Simulation summary

Task: estimate the PET-OMAD-S (machine-learned potential) result for PbHgAg$_{2}$S$_{2}$Te$_{2}$ (#42).
Answer: bulk modulus K 46 GPa

Task: estimate the PBEsol result for TlNaAg2Se2 (P-3m1).
Answer: bulk modulus K 38 GPa

Task: estimate the PBEsol result for ZnNiPtTi (#119).
Answer: bulk modulus K 198 GPa

Task: estimate the PET-OMat-S (machine-learned potential) result for LaAgAl6 (P4/mmm).
Answer: bulk modulus K 69 GPa

Q: What does SevenNet-l3i5 (machine-learned potential) give for TiSr$_{2}$O$_{3}$F$_{2}$ (#129)?
A: The bulk modulus K is 90 GPa.

Q: What does PBEsol give for Ga$_{5}$In$_{2}$As$_{7}$ (#160)?
A: The bulk modulus K is 64 GPa.

Q: What does rVV10 give for TiSn$_{2}$Te$_{6}$ (#148) (remark: doubtful: it relaxed to a cell whose proportions differ from the given one's by over 8%)?
A: The bulk modulus K is 39 GPa.

Q: What does r2SCAN give for Pt$_{2}$Ta (#139)?
A: The bulk modulus K is 271 GPa.